First-principles data

[r2SCAN] Fe3Li8N6 (C2/c): crystal density = 3.11 g/cc, ΔE vs. competing phases = 34 meV atom⁻¹, energy of cohesion = 3.76 eV per atom, density of states at the Fermi energy = 0.27 per eV per atom
[r2SCAN] Ba2O6ScU (Fm-3m): crystal density = 7.05 g/cc, ΔE vs. competing phases = -85 meV atom⁻¹, energy of cohesion = 6.64 eV per atom
[r2SCAN+U] CrF4K (Cmcm): crystal density = 3.10 g/cc, ΔE vs. competing phases = -20 meV atom⁻¹
[r2SCAN+U] FeO6SnSr2 (R-3): crystal density = 5.96 g/cc, ΔE vs. competing phases = 55 meV atom⁻¹, density of states at the Fermi energy = 0.16 per eV per atom
[PBE] Ga3Li3Ni2 (I-42d): crystal density = 5.58 g/cc, energy of cohesion = 3.14 eV per atom, density of states at the Fermi energy = 0.36 per eV per atom
[r2SCAN] CoHf4Ni (I422), non-spin-polarized: crystal density = 12.96 g/cc, energy of cohesion = 6.05 eV per atom, density of states at the Fermi energy = 1.37 per eV per atom
[r2SCAN] Nb2O3Ta (P4/mmm): crystal density = 9.20 g/cc, ΔE vs. competing phases = 5 meV atom⁻¹, energy of cohesion = 7.09 eV per atom, density of states at the Fermi energy = 0.32 per eV per atom
[r2SCAN] RhRuV2 (Pmmm): crystal density = 9.42 g/cc, ΔE vs. competing phases = 0 meV atom⁻¹, energy of cohesion = 5.65 eV per atom, density of states at the Fermi energy = 0.47 per eV per atom
[r2SCAN] Sr11Cu2S7 (R3m): crystal density = 3.50 g/cc, ΔE vs. competing phases = 23 meV atom⁻¹, energy of cohesion = 4.13 eV per atom, density of states at the Fermi energy = 0.26 per eV per atom
[r2SCAN+rVV10] AlF6NaTl2 (Fm-3m): crystal density = 6.78 g/cc, ΔE vs. competing phases = -36 meV atom⁻¹, energy of cohesion = 4.51 eV per atom
[r2SCAN] B2TcV (Amm2): crystal density = 7.57 g/cc, ΔE vs. competing phases = -6 meV atom⁻¹, energy of cohesion = 6.51 eV per atom, density of states at the Fermi energy = 0.50 per eV per atom
[r2SCAN] AsNiSn (Pmn2_1): crystal density = 7.64 g/cc, ΔE vs. competing phases = 30 meV atom⁻¹, energy of cohesion = 3.79 eV per atom, density of states at the Fermi energy = 0.28 per eV per atom